Computed values

A F_O center in Sr₂ScRuO₆ in R3̄ (substitution level 1/18) was studied in SevenNet-0 (machine-learned potential) (remark: not the ground state), where its substitutional energy equals -1.31 eV. A Cu_Ir center in RuIrNi₂Al₄ in R3̄m (substitution level 1/4) was studied in r2SCAN-L (remark: doubtful: it includes the strain energy of another functional's geometry), where its substitutional energy equals 1.32 eV. Within BEEF-vdW, a Lu_Y center in Y₂Co₃ZnGe₄ in C222 (substitution level 1/6) (remark: doubtful: it includes the strain energy of another functional's geometry) is found to have a substitutional energy of 0.41 eV. A Sn_Si center in W₂Si in I4/mcm (substitution level 1/8) was studied in AM05 (remark: doubtful: it includes the strain energy of another functional's geometry), where its substitutional energy equals 4.21 eV. An Ag_Zn center in Au₃Zn in P6̄m2 (substitution level 1/9) was studied in HSE06 (remark: doubtful: it includes the strain energy of another functional's geometry), where its substitutional energy equals 0.55 eV. Within r²SCAN, a Tl_Al center (site 2 of 3) in In₂GaAl₃As₆ in P1 (substitution level 1/12) is found to have a substitutional energy of 1.50 eV. Within MACE-MPA-0 (machine-learned potential), Gd substituting for Y in ThSi2-type YSi2 in I41/amd (1 in 10) is found to have a substitutional energy of -0.14 eV. A Co_Au center in CaPdAuAg in I4̄m2 (substitution level 1/8) was studied in PET-OMat-S (machine-learned potential), where its substitutional energy equals 2.15 eV. A Zr_Ca center in BaSrCa₂Pt in P2/m (substitution level 1/12) was studied in r²SCAN, where its substitutional energy equals 1.25 eV. Within HSE06, a Ta_Ir center (13-fold site) in Ir₃Si in I4/mcm (substitution level 1/24) is found to have a substitutional energy of -1.25 eV. Within PBEsol, a Ta_Mg center in MgSiO₃ post-perovskite in Cmcm (substitution level 1/12) is found to have a substitutional energy of 6.44 eV. A K_Sc center (site 1 of 2) in Y₃ScO₆ in R3̄ (substitution level 1/4) was studied in r2SCAN+D3(BJ), where its substitutional energy equals 11.68 eV. A Si_Ge center (site 4 of 12) in SnGe₃ in Cm (substitution level 1/36) was studied in PBEsol, where its substitutional energy equals 0.13 eV. Within HSE06, a Hg_Cd center in CsMg₂Cd₂As₃ in Pmmm (substitution level 1/8) (remark: doubtful: it includes the strain energy of another functional's geometry) is found to have a substitutional energy of 0.42 eV. Within r2SCAN+SOC, a Mg_Cd center (site 2 of 2) in Cd₃Hg₂Se₅ in Cm (substitution level 1/9) (remark: doubtful: it includes the strain energy of another functional's geometry) is found to have a substitutional energy of -1.37 eV. Within PET-OMAD-S (machine-learned potential), a Sr_In center in Pd₃In in Pm3̄m (substitution level 1/8) is found to have a substitutional energy of 0.76 eV. Ga substituting for Si (site 2 of 2) in LaThPt4Si4 in C2/m (1 in 12) was studied in PET-OMat-S (machine-learned potential), where its substitutional energy equals 0.30 eV. Sb substituting for Ge in ZrGe in Pnma (1 in 16) was studied in PBEsol, where its substitutional energy equals 1.08 eV. A W_Mo center in Ta₂MoPd in P4/mmm (substitution level 1/8) was studied in HSE06, where its substitutional energy equals 0.33 eV. An In_Ge center (site 1 of 3) in Ge₃Si₃C₄ in Imm2 (substitution level 1/15) was studied in HSE06, where its substitutional energy equals 0.49 eV. Within MACE-MPA-0 (machine-learned potential), As substituting for S in In2S3 in R-3c (1 in 18) is found to have a substitutional energy of 1.41 eV. A Lu_V center in B2 VRu in Pm3̄m (substitution level 1/16) was studied in HSE06, where its substitutional energy equals -0.11 eV. Within PET-OMat-S (machine-learned potential), a Mn_Mg center (next to 4 Ir, 4 Mg and 3 Si) in Mg₃Ir₂ZnSi₂ in P3m1 (substitution level 1/12) is found to have a substitutional energy of 0.76 eV. Within r²SCAN, a P_Se center in Ti₅Se₄ in I4/m (substitution level 1/12) is found to have a substitutional energy of 0.27 eV.